Computed values

TiWN2 (P4/mmm) was studied in DFT-PBEsol, where its E_form equals -1.02 eV per atom.

Ga4Al2P3As3 (Cm) was studied in PET-OMat-S (machine-learned potential), where its E_form equals -0.42 eV per atom.

Within r²SCAN+rVV10, TiTa3Ru4 (Cmmm) (remark: doubtful: it includes the strain energy of another functional's geometry) is found to have an E_form of -0.47 eV per atom.

Within DFT-PBEsol, Li3NbS4 (P-43m) is found to have an E_form of -1.13 eV per atom.

Sb4AlP2As3 (I-4m2) was studied in PET-OMat-S (machine-learned potential), where its E_form equals 0.23 eV per atom.

Within DFT (LDA), Sn2Pb3Se4Te (I4mm) is found to have an E_form of -0.43 eV per atom.

Ti2SSe2Te (P-3m1) was studied in MACE-MPA-0 (machine-learned potential) (remark: doubtful: it includes the strain energy of another functional's geometry), where its E_form equals -0.93 eV per atom.

BAlAsSb (Pmm2) was studied in PBE+D3(BJ), where its E_form equals 0.19 eV per atom.

Within DFT-PBEsol, PbSnHfTiO6 (F-43m) is found to have an E_form of -2.47 eV per atom.

CaFe2S4 (I41/amd) was studied in DFT-PBE, where its E_form equals -0.65 eV per atom.

SiGe7 (Pmm2) was studied in PBEsol+D3(BJ), where its E_form equals 0.01 eV per atom.

Ge2SbScTe5 (P3m1) was studied in DFT (LDA) (remark: doubtful: it includes the strain energy of another functional's geometry), where its E_form equals -0.39 eV per atom.

Experiment gives Cd3P2 (P42/nmc) a formation enthalpy of -0.208 eV/atom. Cd3P2 (Ia-3) was studied in PET-OMat-S (machine-learned potential), where its E_form equals -0.05 eV per atom.

Within MACE-MPA-0 (machine-learned potential), L21 Ni2CuSn is found to have an E_form of -0.14 eV per atom.

Cs2PdCl4 (caesium tetrachloropalladate(II)) (P4/mmm) was studied in MACE-MPA-0 (machine-learned potential), where its E_form equals -1.53 eV per atom.

Within PET-OMat-S (machine-learned potential), Mn3Fe3Pb2 (P-6m2) is found to have an E_form of 0.34 eV per atom.

Within DFT-PBE, LiNbP3O10H (C2) (remark: doubtful: it includes the strain energy of another functional's geometry) is found to have an E_form of -1.97 eV per atom.

Within TPSS, YAlPb (Cmcm) (remark: doubtful: it includes the strain energy of another functional's geometry) is found to have an E_form of -0.32 eV per atom.

GeSiO4 (Cmmm) was studied in SevenNet-l3i5+D3(BJ) (machine-learned potential), where its E_form equals -2.21 eV per atom.

Within rev-vdW-DF2, WReTe4 (P21/m) is found to have an E_form of -0.01 eV per atom.

Within PBE+D3(BJ), Al7P3As4 (C2) (remark: doubtful: it includes the strain energy of another functional's geometry) is found to have an E_form of -0.48 eV per atom.

Within DFT-PBE, Pb2HgSe3 (P-3m1) is found to have an E_form of -0.38 eV per atom.

Within vdW-DF, LaRu3Si2 (P6/mmm) is found to have an E_form of -0.56 eV per atom.

stannite CZSiS was studied in MACE-MPA-0 (machine-learned potential), where its E_form equals -0.56 eV per atom.